DFT results

According to r²SCAN, substitutional Te on the As site at the Ga core of the Lomer edge dislocation in gallium monoarsenide (GaAs) in F-43m, cubic (Burgers vector 1/2⟨110⟩, line along ⟨110⟩, glide plane (001), core structure: 5/7 ring, one defect per 16.0 Å of line) (remark: the crystal between the cell's cores is strongly sheared) has a Te nearest-neighbour distance at the dislocation core (q = +1) of 2.74 Å, a Löwdin atomic charge of Te at the dislocation core (defect charge state +1) of 0.16 e, a distance of the lowest-energy site from the dislocation core centre, charge state +1 of 2.6 Å and a percentage excess in Voronoi volume, in the pristine core, at its preferred site in charge state +1 of 23.7 %.